First-principles data

extra Ru atom in organosilicate glass (SiCOH) whose bridges are one-quarter CH2, in the 0 charge state, mean over the most stable site of each cell / r²SCAN (remark: the glass is a bond-switching model) / Bader charge of Ru: 0.06 e / net spin moment: 1.3 Bohr magnetons
reaction Ru(C6H6)(chd)* → Ru(cyclo[CH2CHCHCHCHCH])(C6H6)* + H* on Ru(0001), chd: 1,3-cyclohexadiene / rev-vdW-DF2 (remark: this method puts whole depositions too far uphill) / reaction energy for separately adsorbed reactants and products: -2.54 eV
glassy HfAl2O5, one He atom, lowest-energy interstitial site of one cell, centre 2.35 Å from the nearest pristine host atom, shortest contact with the host He···O 2.44 Å, static configuration / r²SCAN+rVV10 (remark: a learned potential made the glass) / rigid-host harmonic ω_max of the guest: 370 cm^-1 / 2nd highest harmonic vibrational wavenumber of the guest in the rigid glass: 330 cm^-1 / 3rd highest harmonic eigenfrequency of the guest with the glass immobilised: 280 cm^-1
Au2HfAl (Fm-3m), r2SCAN structure / r²SCAN + Boltzmann transport with a constant relaxation time (remark: this method missed its lab check on Hall coefficients for a constant mean free path; the lattice has imaginary phonons at 295 K in one or more functionals) / low-field ordinary Hall constant at 295 K (positive if hole-like): -3.79 ×10⁻¹⁰ m³/C
amorphous Al2O3 with an areal fluorine density of 7.2 atoms/nm², etch step HF(g) → F (on 1 Al) + H (on 1 O) (HF splitting its H-F bond, starting over Al and O), in-plane cell area of 1.11 nm² / r²SCAN+rVV10 (remark: one patch of a glass that a learned potential made; the product has a lower form; the surface is metastable, as it has a lower form) / Δμ⊥ per cell (initial surface → adsorbed products, outward positive): -0.14 e Å
loss of one H atom from adsorbed (CH3)3CNH2 to the surface, forming (CH3)3CNH* and H*, on Si-terminated Mo3Si(110) / harmonic transition-state theory on RPBE//rev-vdW-DF2 / log10 of the forward rate coefficient in s⁻¹ at 200 °C: 1.3 / log10 of the forward rate coefficient in s⁻¹ at 300 °C: 3.4 / log10 of the forward rate coefficient in s⁻¹ at 400 °C: 5.0 / log10 of the reverse rate constant in s⁻¹ at 300 °C, per site at unit coverages: 4.8 / log10 of the reactive sticking coefficient at 300 °C: -12.4
TiI4 adsorbed on α-quartz SiO2(0001) with 9.7 geminal silanols per nm², coverage 0.70 per nm², intact / r²SCAN+rVV10 / net atoms-in-molecules (Bader) charge on the adsorbate: 0.07 e / change in vacuum level on adsorption: 0.22 eV
amorphous GaZnO_x (Ga/Zn = 5/1), Ga atom (neighbours O at 1.82, 1.86 and 1.93 Å; nearest metal Ga at 3.13 Å; 1.81 Å from the defect) with the most spin in its sphere at an O vacancy (charge +1; the missing O was bonded to 3 Ga; nearest metals Ga at 1.8 Å, Ga at 2.0 Å, Ga at 2.3 Å, Ga at 3.2 Å and Ga at 3.7 Å) / r²SCAN (remark: not checked against measurements; a learned potential made the glass; this method's Ga and In couplings were 30 to 70% too small in two measured radicals; the isotropic part lacks core polarization; this form is never the stable one in HSE06) / ⁶⁹Ga Fermi-contact hyperfine constant: 2371 MHz / principal hyperfine parameter Aii(⁶⁹Ga), smallest by absolute value: 2300 MHz / intermediate-magnitude principal value of the ⁶⁹Ga hyperfine tensor: 2302 MHz / gallium-69 principal hyperfine parameter A of largest magnitude: 2513 MHz
bare anatase TiO2(101), ordered monolayer of the carboxylic acid C11H5F17O2 (R-COOH → RCOO* + H*, R = 1H,1H,2H,2H-perfluorodecyl, H* on a surface anion), 3.45 molecules per nm², 2 per cell / optB88-vdW on rev-vdW-DF2 geometries (remark: this kind of calculation missed its lab check; such changes were mostly too negative) / vacuum level shift ΔE_vac on coating, excluding band bending: 0.55 eV
YTe3 (Cmcm, no. 63), r2SCAN-optimized geometry with lattice parameters a < c < b / LAK (remark: without dispersion, so weakly bound layers or chains may lie too far apart) / specific Sharvin conductance, (001) plane: 0.483 ×10¹⁵ S/m² / specific Sharvin conductance, (100) plane: 0.483 ×10¹⁵ S/m² / specific Sharvin conductance, (010) plane: 0.0220 ×10¹⁵ S/m² / specific Sharvin conductance, (110) plane: 0.476 ×10¹⁵ S/m² / specific Sharvin conductance, (101) plane: 0.403 ×10¹⁵ S/m² / specific Sharvin conductance, (011) plane: 0.477 ×10¹⁵ S/m²
dissociation of adsorbed Cu(C2H5) into adsorbed Cu(C2H4) and H on Cu(111) / rev-vdW-DF2 (remark: this method missed its lab check; the barrier may be too low, as DFT didn't follow the whole path) / forward barrier Ea,fwd, referenced to the adsorbed reactant: 0.82 eV
hydroxylated m-HfO2(001) with 7.6 bridging OH/nm², loss peak (mostly the O-H stretch of OH bonded to two Hf) in the infrared difference spectrum (after less before, reacting groups only, field normal to the surface, 20 cm-1 line width) of the step O-H* + HfCl4 → O-HfCl3* + HCl, simulation cell of 1.1 nm² / r²SCAN+rVV10 (remark: not checked against measurements; the product may have lower forms) / IR intensity loss per cell (equivalent single line of the same peak height): 16 km/mol
low-density amorphous InGaZnO4 (5.24 g/cm³), Zn atom (bonded to 4 O at 1.92 to 2.01 Å), melt-quench model no. 8, without defects / r²SCAN (remark: such values missed their lab check; a learned potential made the glass) / QCC C_Q for Zn-67: 18.0 MHz / quadrupolar asymmetry parameter ηQ: 0.32
Ir(111) surface under thermal ALD of Ir with Ir(CH2CHCH2)3, O2 and CH3OH supplied in turn, doses: 10 Pa for 2 s then 100 Pa for 10 s then 100 Pa for 10 s, with 5 s purges / a mean-field microkinetic model on rev-vdW-DF2 (worse than guessing on published processes) (remark: this model missed its lab check; the precursor already loosens a ligand as it lands; the model has no sink for the precursor's carbon, so any that stays limits growth; the precursor may go on decomposing, so the real window may end far lower; the film may be impure) / ALD window lower temperature limit, 50–400 °C scan: 150 °C
an isolated pair of neutral Cr and Ir atoms, lowest electronic state found, relative to the separate atoms / scalar-relativistic PBE0 (remark: not checked against measurements; lacks spin-orbit coupling, which matters here) / interaction potential at an internuclear distance of 1.6 Å: 2.821 eV / interaction potential at an internuclear distance of 1.8 Å: -0.638 eV / interaction potential at an internuclear distance of 2 Å: -1.586 eV
clean W(110), O atom (bonded to 3 W of the surface) of reacted MoOCl4 (split into Cl2Mo (on W), O (on W) and 2 × Cl (on W)), areal coverage of 0.88 per square nanometer / r²SCAN ΔSCF on r²SCAN+rVV10 geometries (remark: its lab check passed, but had no case like this; other products may be lower) / binding energy Eb of the oxygen 1s level with respect to the Fermi energy after calibration to one experimental line: 530.55 eV
gaseous SrH2⁺, doublet, rearranged, cation of: strontium dihydride / ωB97X-D3(BJ) / closest Sr-H distance: 3.022 Å / hydrogen–strontium–hydrogen angle: 14 deg
β-Si3N4 (P63/m), interstitial Si, charge +1, spin 1/2, about S6 symmetry, nucleus: Si with 6 N at 2.51 to 2.53 Å and 6 Si at 2.84 to 2.85 Å, part of the defect and with the most spin / PBEsol on HSE06 geometries / site spin magnetisation (Voronoi-cell integration): 0.623 electrons
CCHCHCHCHC/Mo(110) / RPBE//rev-vdW-DF2 (remark: the same calculation in rev-vdW-DF2 missed its lab check) / formation energy relative to CH4(g) and H2(g): 6.61 eV
amorphous In-Ga-Zn oxide (In:Ga:Zn = 1:1:4), O atom (bonded to 2 In and 2 Zn; 3.22 Å from the defect) at an O vacancy holding one H (charge -1; as H on metal; the missing O was bonded to 1 Ga and 2 Zn; nearest metals Zn at 1.6 Å, Zn at 1.7 Å, Zn at 2.1 Å, Zn at 2.2 Å and Zn at 3.3 Å) / r²SCAN (remark: not checked against measurements; a learned potential made the glass; it may ionize in a larger cell; metals trap two of the electrons, and in HSE06 such forms are almost never as stable as charge +1; includes a lasting rearrangement of the glass; without the cell's charged background, about 0.2 eV higher per unit of positive charge; with the core hole its sign may differ) / O 1s binding energy shift in the initial-state approximation, relative to the O mean in the pristine film: -0.13 eV / O 1s BE shift (initial state only, same atom, defective minus pristine): -0.06 eV
GaN (wurtzite), Lu content 8.33% of cation sites, (0001) film, +3% biaxial strain, Ga44Lu4N48 SQS cell, homogeneous polarization switching via the h-BN-like structure / HSE06 on r²SCAN+rVV10 geometries / calculated band gap (at the transition state): 2.69 eV
amorphous SiO_x network with stoichiometry x = 1.75 (represented by Si40O70), reaction Si-Si + HF → Si-F + H-Si of one molecule with one Si-Si bond, lowest identified by screening such bonds / r²SCAN+rVV10 (remark: this method missed its lab check on reaction energies; the glass is a bond-switching model) / ΔE_rxn (vs. free molecule + empty glass, negative = favourable): -1.98 eV
WOCl4/Si(111):H, with each top-layer Si bonded to a single H, coverage 0.87 × 10¹⁴ cm⁻², molecular state / HSE06-D3//r²SCAN+rVV10 (remark: not checked against measurements; the gap nearly closes, so it's sensitive to the cell and method) / binding energy to the surface (negative if bound): -0.69 eV
gaseous RuH(CH3O)(PhEt), PhEt: ethylbenzene / ωB97X-D3(BJ) / permanent electric dipole moment (μ): 3.32 D
amorphous Al2O3 on amorphous In3GaZn2O8, Sn on In's site with added H (charge +2; 7.1 Å into the amorphous In3GaZn2O8 from the interface; nearest its centre are O at 1.1 Å, H at 1.5 Å and Sn at 1.5 Å) in a stack / PBEsol on HSE06 geometries (remark: atoms' shifts narrowly missed their lab check; one small model of the interface) / change in initial-state In 3d binding energy caused by the defect at one atom 3.5 Å from its centre: 0.51 eV / change in initial-state O 1s binding energy caused by the defect at one atom 3.6 Å from its centre: 0.61 eV / change in initial-state Zn 2p binding energy caused by the defect at one atom 3.9 Å from its centre: 0.60 eV / change in initial-state In 3d binding energy caused by the defect at one atom 4.0 Å from its centre: 0.71 eV / change in initial-state O 1s binding energy caused by the defect at one atom 4.7 Å from its centre: 0.68 eV
loss of H⁺ from [As(OH)2(H2O)]⁺ to give [As(OH)3] in water / ωB97M-V/SMD//B3LYP-D4 with 12 explicit outer waters (remark: this method missed its lab check; the method's mean absolute error on like measurements is 1.6 log units; a structure keeps a stray imaginary mode) / acidity constant pK_a at 25 °C: -1.7 / ΔG°_rxn(25 °C): -9.9 kJ mol⁻¹
Al/Ir-terminated IrAl(110) bearing a Cp adlayer, A = 1.02 nm² / rev-vdW-DF2 (remark: not checked against measurements; a forced packing, past saturation) / average formation energy per adsorbate at a coverage of 4.9 nm⁻², relative to gas-phase CH4 and H2: 5.94 eV
SiI2N(CH3)2* dissociation to SiIN(CH3)2* + I* over the hexagonal MoSi2(10-11) surface with Si termination / harmonic transition-state theory on r²SCAN+rVV10//rev-vdW-DF2 (remark: the same calculation in rev-vdW-DF2 missed its lab check on barriers; the surface itself rearranges) / log10 of the reverse rate constant in s⁻¹ at 300 °C, per site at unit coverages: 3.3
CNC(CH3)(O)NC/Ni(111) / rev-vdW-DF2 / net QTAIM charge on the adsorbate: -1.16 e / ΔΦ (after minus before adsorption) at one adsorbate per 0.85 nm²: 0.02 eV / highest-frequency harmonic mode of the adsorbate: 3061 cm^-1
gas-phase dissociative electron attachment e⁻ + Y(iPr-fmd) → Y + iPr-fmd⁻, iPr-fmd: N,N'-diisopropylformamidinato / PBE0-D3(BJ)//ωB97X-D3(BJ) (remark: not checked against measurements; an atom's spin-orbit lowering may be too small) / thermodynamic threshold (T = 0 K): 2.63 eV
gaseous SiF3(OSiMe3), name: trifluoro(trimethylsiloxy)silane / ωB97M-V//ωB97X-D3(BJ) (remark: not checked against measurements; the ion is at best metastable) / first VDE of the corresponding monoanion: 2.05 eV
gas-phase dissociative electron attachment e⁻ + SiMe(OEt) → SiMe⁻ + OEt / CCSD(T)//ωB97X-D3(BJ) (remark: not checked against measurements; a structure keeps a stray imaginary mode) / thermodynamic threshold (T = 0 K): 3.92 eV